DFT-r2SCAN predicts that ScY₂As₂ [No. 127] has a DOS at E_F of 0.70 per eV per atom.
DFT-r2SCAN predicts that CoFe [No. 99] has a DOS at E_F of 0.43 per eV per atom.
DFT-r2SCAN predicts that Y3IrS2 [I4/mmm] has a DOS at E_F of 0.63 per eV per atom.
DFT-r2SCAN gives GaCu₃Ca₂Sr₂O₉ [No. 46] a DOS at E_F of 0.16 per eV per atom.
DFT-r2SCAN predicts that MgGaSn [P-1] has a DOS at E_F of 0.31 per eV per atom.
r2SCAN+U gives CaMn7O12 [Im-3] a DOS at E_F of 0.12 per eV per atom.
DFT-r2SCAN gives ZnPt₄La [No. 187] a DOS at E_F of 0.63 per eV per atom.
r2SCAN+rVV10 gives NaCl-type NpTe a DOS at E_F of 0.80 per eV per atom.
DFT-r2SCAN predicts that TlMgY [No. 189] has a DOS at E_F of 0.10 per eV per atom.
DFT-r2SCAN gives BiGaBa₄ [No. 15] a DOS at E_F of 0.40 per eV per atom.
DFT-r2SCAN predicts that Ti₄ZnC₂Bi [No. 187] has a DOS at E_F of 0.54 per eV per atom.
DFT-r2SCAN predicts that LaCaB₁₂ [No. 225] has a DOS at E_F of 0.073 per eV per atom.
DFT-r2SCAN predicts that Ba2RhAu3In4 [P-4m2] has a DOS at E_F of 0.54 per eV per atom.
DFT-r2SCAN gives ordered Zr₁.₅Ti₀.₅In [No. 65] a DOS at E_F of 0.76 per eV per atom.
DFT-r2SCAN predicts that ZnTi [No. 51] has a DOS at E_F of 0.56 per eV per atom.
DFT-r2SCAN gives Zn₁₁RhLa [No. 12] a DOS at E_F of 0.31 per eV per atom.
DFT-r2SCAN predicts that ScPdSr₂O₆ [No. 14] has a DOS at E_F of 0.44 per eV per atom.
DFT-r2SCAN predicts that CrSc₂C₃ [No. 55] has a DOS at E_F of 0.34 per eV per atom.
DFT-r2SCAN predicts that Ga₄Pt₂MgSr [No. 38] has a DOS at E_F of 0.31 per eV per atom.
DFT-r2SCAN predicts that Co₁₂Sc₂As₇ [No. 174] has a DOS at E_F of 0.37 per eV per atom.
DFT-r2SCAN predicts that Bi₂Rh₂Y [No. 59] has a DOS at E_F of 0.53 per eV per atom.
r2SCAN+rVV10 predicts that La₆SeS₅ [No. 12] has a DOS at E_F of 0.58 per eV per atom.
DFT-r2SCAN gives Ag₅La [No. 191] a DOS at E_F of 0.52 per eV per atom.
DFT-r2SCAN gives Al₆Hf₆N [No. 227] a DOS at E_F of 0.46 per eV per atom.
DFT-r2SCAN predicts that ZnRuNiSc [No. 47] has a DOS at E_F of 0.44 per eV per atom.
DFT-r2SCAN predicts that Au₂PdBa₈P [No. 10] has a DOS at E_F of 0.71 per eV per atom.
DFT-r2SCAN predicts that AlPd₃La₃ [No. 63] has a DOS at E_F of 0.81 per eV per atom.
DFT-r2SCAN gives NiNb₄As [No. 124] a DOS at E_F of 0.75 per eV per atom.
DFT-r2SCAN predicts that Sn₃Pu [No. 221] has a DOS at E_F of 0.93 per eV per atom.
DFT-r2SCAN predicts that InZn₅Ca₂ [No. 63] has a DOS at E_F of 0.50 per eV per atom.
DFT-r2SCAN predicts that InPt₃Pd [No. 62] has a DOS at E_F of 0.86 per eV per atom.
DFT-r2SCAN gives GaZn₃Au₆ [No. 11] a DOS at E_F of 0.26 per eV per atom.